PBEsol run on V2Mo in Fd-3m, neutral Mo vacancy, 24-atom cell, Mo-rich finished: E_f = 5.35 eV
HSEsol run on CrPd4Au4 in I4/mmm, tetragonal, (110) slab, t_film = 11.9 Å (remark: not the ground state) finished: mean density of states in a window of roughly ±0.2 eV centred on E_F = 0.252 states/eV per atom, near-E_F spin polarization = 2.27 %, maximum spin magnetic moment on a single atom = 3.634 Bohr magnetons
AM05 run on BaMgSnAs2 in Cc, K substituting for Ba, 1 in 6 (remark: doubtful: it includes the strain energy of another functional's geometry) finished: ΔE_sub = 1.30 eV
PET-MAD-S 1.6+D3(BJ) (machine-learned potential) run on SrRhO6At in P312, neutral At interstitial, 27-atom cell, from the pure elements finished: E_f = 3.58 eV